DFT results

r²SCAN+rVV10 run on PhSH adsorbed on amorphous SiO2 with 4.1 Si-CH3 per nm², coverage 0.69 per nm², intact (remark: one small patch, and a learned potential made the glass) finished: d_min(C_ads···H_surf), nonbonded = 2.65 Å
r²SCAN run on amorphous InGaZnO₄ (a-InGaZnO₄), O atom (bonded to 1 In, 1 Ga and 2 Zn; 3.54 Å from the defect) at interstitial H (charge -1; as H on metal; nearest metals Ga at 1.6 Å, Zn at 1.8 Å, Zn at 2.9 Å, Zn at 3.2 Å and Zn at 3.3 Å) (remark: such values missed their lab check; a learned potential made the glass; the structure isn't a minimum in HSE06; usually not the lowest form at this charge) finished: nuclear quadrupole coupling constant C_Q of ¹⁷O = 2.46 MHz, ηQ = 0.88
ωB97M-V//ωB97X-D3(BJ) run on gas-phase reaction C6H5NH2 + cyclo[OSiH2OSiH2OSiH2OSiH2] → C6H5NHSiH2OSiH2OSiH2OSiH2OH, second reactant: a molecular model of a siloxane ring of four Si; surface modeled: silica (remark: not checked against measurements) finished: ΔrH(298 K) = 18.8 kJ/mol, Gibbs free energy change for the reaction at 100 °C and 1 bar = 83.6 kJ/mol, Gibbs free energy change for the reaction at 200 °C and 1 bar = 101.7 kJ/mol, Gibbs free energy change for the reaction at 300 °C and 1 bar = 119.7 kJ/mol, Gibbs free energy change for the reaction at 400 °C and 1 bar = 137.5 kJ/mol
HSE06-D3(BJ)//r²SCAN+rVV10 run on NH₂/NH-terminated β-Si₃N₄(0001) (6.0 NH₂/nm², 6.0 NH/nm²), etch step (*N)2(*NH)SiBr + HF(g) + H2O(g) → (*N)2(*NH)SiF + HBr(g) + H2O(g) (HF replacing Br, with H2O as the proton's relay), A_cell = 1.50 nm² (remark: not checked against measurements) finished: coadsorption energy E_coads of both reactant molecules (negative = bound) = -1.14 eV, overall reaction energy (isolated reactants to isolated products) = -0.37 eV, reaction energy ΔEr (free reactants to adsorbed products, desorption excluded) = -1.16 eV, combined desorption energy of the two volatile products = 0.80 eV
rev-vdW-DF2//r²SCAN+rVV10 run on hydroxylated monoclinic ZrO₂(1̄11) facet bearing 4.5 bridging OH groups per square nanometer, reaction [C4H9O]* + Ru(tmm)(CO)3 → [C4H9O]Ru(tmm)(CO)2* + CO (Ru(tmm)(CO)3 = tricarbonyl(trimethylenemethane)ruthenium) at a full inhibitor layer of butanal (bound by butanal + H* → C4H9O*; 3.0 per nm²), in-plane cell area 1.33 nm² (remark: not checked against measurements; an unconfirmed saddle) finished: apparent activation energy relative to the separated reactants = 1.73 eV, activation barrier relative to the adsorbed state = 2.21 eV
harmonic transition-state theory on r²SCAN+rVV10//rev-vdW-DF2 run on reaction Ti(N(CH3)2)4* → Ti(CH3NCH2)(N(CH3)2)3* + H* on Si-terminated C54-TiSi2(111) precovered with 8.8 Si per nm², slab cell with a surface area of 1.82 nm² (remark: the same calculation in rev-vdW-DF2 missed its lab check on clean surfaces' barriers; the barrier may be far too high, as the path may not begin at the reactant's lowest pose; the search may have missed a lower arrangement of the layer; may be too fast, as any rise to the separated fragments isn't counted) finished: base-10 logarithm of the forward reaction rate constant in s⁻¹ at 200 °C = 1.0, base-10 logarithm of the forward reaction rate constant in s⁻¹ at 300 °C = 3.3, base-10 logarithm of the forward reaction rate constant in s⁻¹ at 400 °C = 4.9, base-10 logarithm of the reactive sticking coefficient at 300 °C = -1.5
harmonic transition-state theory on RPBE//rev-vdW-DF2 run on dissociation of adsorbed SiClI into SiCl* and I* on Si-terminated NiSi₂(111) (remark: no saddle, as the path falls straight to the products) finished: base-10 logarithm of the forward reaction rate constant in s⁻¹ at 200 °C = 12.6, base-10 logarithm of the forward reaction rate constant in s⁻¹ at 300 °C = 12.6, base-10 logarithm of the forward reaction rate constant in s⁻¹ at 400 °C = 12.5, log10 of the reverse rate constant in s⁻¹ at 300 °C, per site at unit coverages = 10.6
r²SCAN+rVV10 on r²SCAN geometries run on Si(100)-(2×1), with one OH and one H on each dimer, and every OH on the same side of the row, then modified (OH replaced by Cl: 1.7 per nm²), recoil ejection of Cl from the surface, kick along the outward normal to the Cl atom, which has 1 Cl-Si bond to the surface and lies 0.10 Å below the highest atom, 1.18 nm² cell at 0 K (remark: the same calculation in r2SCAN missed its lab check on differences between elements' cohesive energies) finished: ΔE for removal of neutral Cl to infinity (all atoms frozen) = 4.29 eV
r²SCAN on r²SCAN+rVV10 geometries run on amorphous hydrogenated carbon (a-C:H) containing 36 at.% hydrogen (C₉₆H₅₄ model), reaction C=C + HF → C(F)-CH of one molecule with one C=C bond, at one 1.37 Å bond picked for a low product, with the attacked C bonded to 1 H and 2 C, and the double bond's other C to 3 C at angles of 108° and 127° to the bond (remark: not checked against measurements; the glass is a bond-switching model) finished: ΔE(free molecule + empty glass → pre-reaction complex) = -0.27 eV
harmonic transition-state theory on rev-vdW-DF2 run on the reaction Si(CH3)(N(C(CH3)(NCH3))(CH3))* → SiN(C(CH3)(NCH3))(CH3)* + CH3* on Ir(111) (remark: this method missed its lab check on barriers) finished: base-10 logarithm of the forward reaction rate constant in s⁻¹ at 200 °C = -3.4, base-10 logarithm of the forward reaction rate constant in s⁻¹ at 300 °C = -0.5, base-10 logarithm of the forward reaction rate constant in s⁻¹ at 400 °C = 1.6, log10 of the reverse rate constant in s⁻¹ at 300 °C, per site at unit coverages = 4.5
r²SCAN+rVV10 in VASP run on Ru(0001) with adsorbed ClF₃ and no other surface species or termination layer, coverage 0.99 per nm², reacted: split into Cl (on Ru) and 3 × F (on Ru), 3 Cl-F bonds opened (remark: this method missed its lab check) finished: adsorption energy with surface reaction, referenced to the gas-phase molecule (exothermic negative) = -10.52 eV
HSE06 on r²SCAN+rVV10 geometries run on Pca2_1 HfO₂ (001) slab in vacuum (6 cation layers), 1 by 2 cell, polar axis c, positive face takes up 3 OH⁻ and negative face an equal number of H⁺ per 52 Å² cell (remark: this method missed its lab check; sensitive to the arrangement of H; the k-mesh can miss a band edge) finished: depth of the bulk valence band maximum below the vacuum level of the positive polar face = 8.23 eV, ionization energy from the bulk VBM at the negative polar surface = 7.43 eV